r2SCAN+D3(BJ) run on GaAl3O6 [R-3], (11-20) surface, 9.8 Å film finished: surface energy = 1.96 J/m2
HSE06 hybrid DFT run on cubic strontium disilicide, (001) surface plane, 6.6 Å film finished: work function = 3.53 eV